{"formula": "ICl3", "sg": "No. 2", "xc": "r²SCAN", "field gradient Vzz at I [10²¹ V/m²]": -177.33, "asymmetry η of the gradient at I": 0.05, "frequency of ¹²⁷I's highest NQR line [MHz]": 884.5}
{"formula": "Pb3MgI8", "sg": "No. 166", "xc": "r²SCAN", "field gradient Vzz at I [10²¹ V/m²]": -13.65, "asymmetry η of the gradient at I": 0.00, "quadrupole coupling of ¹²⁷I [MHz]": 227.1}
{"formula": "TeI2Br", "sg": "No. 12", "xc": "r²SCAN", "field gradient Vzz at I [10²¹ V/m²]": 80.15, "asymmetry η of the gradient at I": 0.36, "frequency of ¹²⁷I's highest NQR line [MHz]": 390.6}
{"formula": "ordered TeIBr", "sg": "No. 82", "xc": "r2SCAN+D4", "field gradient Vzz at I [10²¹ V/m²]": 124.49, "asymmetry η of the gradient at I": 0.06, "frequency of ¹²⁷I's highest NQR line [MHz]": 620.8}
{"formula": "IrI4F2", "sg": "I4/mmm", "case": "element: I", "xc": "r²SCAN", "field gradient Vzz at I [10²¹ V/m²]": -79.35, "asymmetry η of the gradient at I": 0.48, "quadrupole coupling of ¹²⁷I [MHz]": 1320.1, "frequency of ¹²⁷I's highest NQR line [MHz]": 380.1}